{"formula": "AcSBr", "sg": "P4/nmm, No. 129", "case": "-2.4% strain applied along the [001] axis", "xc": "DFT-PBEsol", "calculated bandgap energy [eV]": 3.05}
{"formula": "WMnFeAl", "sg": "F-43m, No. 216", "case": "+2% (001) biaxial strain", "xc": "DFT (r2SCAN)", "lowest Γ-point phonon frequency excluding acoustic modes (imaginary reported as negative) [1/cm]": 174.7}
{"formula": "CsRbHfBr6", "sg": "I-4, No. 82", "xc": "DFT-PBEsol", "arithmetic mean of the Voigt and Reuss shear moduli [GPa]": 6.32, "VRH Young's modulus [GPa]": 16.08, "highest Gamma-point phonon wavenumber of the calculated cell [1/cm]": 199.5, "ΔE_mix vs. I4/m Rb2HfBr6 and I4/m Cs2HfBr6 [meV/atom]": 1.069, "Hill-averaged Poisson ratio": 0.271, "polycrystalline longitudinal elastic wave velocity v_l [km s⁻¹]": 2.057}
{"formula": "AgAlSiSe4", "sg": "I-4, No. 82", "xc": "HSE12", "remark": "without LO-TO splitting", "maximum zone-center phonon frequency (no LO-TO splitting) [1/cm]": 429}
{"formula": "CaZnTeO5", "sg": "C2/c, No. 15", "xc": "EV93", "directionally averaged hole effective mass (harmonic mean) [m_0]": 1.977}
{"formula": "K2Tl3InBr6", "sg": "C2", "xc": "DFT (r2SCAN)", "lowest Γ-point phonon frequency excluding acoustic modes (imaginary reported as negative) [1/cm]": 15.98, "relative permittivity ε_r (electronic contribution, averaged over directions)": 3.883, "static refractive index n(0) averaged over directions": 1.971}
{"formula": "AcRhH6", "sg": "R-3m, No. 166", "case": "-1% (0001) biaxial strain", "xc": "PBEsol+SOC", "cell volume per atom [Å^3/atom]": 9.5}
{"formula": "ScZr3N", "sg": "Pm-3m, No. 221", "xc": "PET-OMAD-S (machine-learned potential)", "polycrystalline longitudinal elastic wave velocity v_l [km s⁻¹]": 5.692, "v_t (polycrystal) [km s⁻¹]": 2.999, "Debye temperature from elastic constants [K]": 378.5}